| Compound | Space group | Case | Theory | Remark | Result |
|---|---|---|---|---|---|
| InSbO<sub>2</sub> | R-3m | - | r2SCAN | - | V/N 16 Å³ per atom |
| W<sub>5</sub>S<sub>6</sub> | P-31c | - | SevenNet-l3i5 (machine-learned potential) | - | formation energy -0.1 eV per atom |
| Zr<sub>7</sub>HfC<sub>4</sub>P | R3m | - | PBEsol | - | elastic stiffness coefficient c<sub>33</sub> 207.9 GPa; elastic stiffness coefficient c<sub>44</sub> 70.75 GPa; isotropic Poisson ratio (VRH) 0.235; longitudinal sound speed in the polycrystalline material 6.169 km s⁻¹; isotropic aggregate V<sub>S</sub> 3.630 km s⁻¹; Debye temperature from elastic constants 467.9 K |
| Cr<sub>8</sub>V<sub>3</sub>Ti | P-4m2 | - | vdW-DF-C09 | doubtful: it includes the strain energy of another functional's geometry | formation energy 0.0 eV per atom |
| In8P7As | Fmm2 | - | PBEsol | - | formation energy -0.2 eV per atom |
| Ti<sub>3</sub>Zr<sub>3</sub>C<sub>2</sub>N<sub>4</sub> | Pmm2 | +1.2% uniaxial strain parallel to [010] | PET-OMAD-S (machine-learned potential) | - | V/N 11 Å³ per atom |
| bcc SF<sub>6</sub> | Im-3m | at 2 GPa | G0W0+BSE | - | binding energy of the lowest zero-momentum exciton 4.449 eV; lowest optically allowed excitonic transition energy 10.63 eV; refractive index at 589 nm including excitonic effects 1.347 |
| LiO | P6<sub>3</sub>/mmc | from an initial WZ structure | r2SCAN | - | V/N 9 Å³ per atom |
| ZnPd | Pmmn | - | r2SCAN | - | isotropic aggregate V<sub>S</sub> 1.798 km s⁻¹; Debye temperature from elastic constants 249.4 K |
| NbTaN<sub>2</sub> | Imm2 | biaxially strained by -3% in the (001) plane, cell otherwise fixed | vdW-DF2 | doubtful | hole effective mass (harmonic mean over directions) 0.832 m_0 |
| CdLi<sub>4</sub>N<sub>2</sub> | C2/m | biaxially strained by +2.4% in the (0001) plane | PBEsol | doubtful | optical constant k at λ = 589 nm 0.701 |
| Zn<sub>5</sub>Te<sub>2</sub>SSe<sub>2</sub> | P1 | P1-type order, 67% pairs of dissimilar atoms | Stillinger-Weber (force field) | - | V/N 24 Å³ per atom |
| Tl<sub>2</sub>MgSe<sub>4</sub> | P-42m | - | r2SCAN | - | average electron effective mass 0.10 m_0 |
| SrAg2GeS3Se | P1 | - | HSE06 | - | computed band gap 1.3 eV |
| lithium lanthanum selenide LiLaSe2 | R-3m, #166 | - | HSE06 | - | formation energy -1.9 eV per atom |
| FeAgO<sub>2</sub> | P6<sub>3</sub>/mmc | spin-parallel state | r2SCAN-L | - | magnetization M 0.3 μB per atom |